Computed values

amorphous HfO2 surface with an OH density of 6.7 nm⁻², reaction [C3H4F3S]* + HfCl4 → Cl* + [C3H4F3S]HfCl3 at a full inhibitor layer of CF3C2H4SH (bound by CF3C2H4SH + OH* → C3H4SF3* + H2O; 3.3 per nm²), less one molecule per cell,, 1.19 nm² supercell, gas pressure 10 Pa by transition-state theory on r2SCAN+rVV10 (remark: not checked against measurements; from a constrained structure, not a true saddle; one patch of a glass that a learned potential made; the constraint may raise the top; the products lie above the transition state; with estimated vibrations) => log10(A / s⁻¹) for the reaction from the adsorbed state at 250 °C 13.1, decadic logarithm of the rate coefficient in s⁻¹ for reaction out of the adsorbed state at 250 °C -2.8
hydroxylated rutile SnO2(110) surface, terminal OH density 4.7 nm⁻² and bridging OH density 4.7 nm⁻², reaction Ru(tmm)(CO)3 → Ru(tmm)(CO)2* + CO (Ru(tmm)(CO)3 = tricarbonyl(trimethylenemethane)ruthenium), 1.29 nm² supercell, gas pressure 10 Pa by transition-state theory on r2SCAN+rVV10 (remark: this method missed its lab check on sticking probabilities; sensitive to the slab's thickness; with estimated vibrations) => common logarithm of the net per-site reaction rate in s⁻¹ at 150 °C, competition from other reactions ignored -13.6, common logarithm of the net per-site reaction rate in s⁻¹ at 250 °C, competition from other reactions ignored -11.0, common logarithm of the net per-site reaction rate in s⁻¹ at 350 °C, competition from other reactions ignored -9.1, common logarithm of the net per-site reaction rate in s⁻¹ at 450 °C, competition from other reactions ignored -7.8
bare NiSi(010), in the setting Pnma, whose b is the shortest axis, reaction HfCp(NMe2)3 → Hf(NMe2)3* + C5H5* (with further changes of bonds; HfCp(NMe2)3 = (cyclopentadienyl)tris(dimethylamido)hafnium), 1.13 nm² cell by RPBE//r2SCAN+rVV10 (remark: r2SCAN+rVV10 missed its lab check on barriers; a lower path may exist; crowded by its periodic images; other bonds change too; the slab has a lower form) => Ea from the adsorbed state 1.38 eV, apparent activation energy relative to the separated reactants 2.26 eV
clean (100)-oriented TiN surface, Mo(CO)6 adsorbed on a full inhibitor layer of benzotriazole (bound by benzotriazole → C6H4N3* + ½ H2; 5.0 per nm²), 1.78 nm² supercell, gas pressure 10 Pa by transition-state theory on rev-vdW-DF2//r2SCAN+rVV10 (remark: not checked against measurements; with estimated vibrations) => log₁₀ of the equilibrium fractional surface coverage of the undissociated molecule at 250 °C, reactions excluded -10.3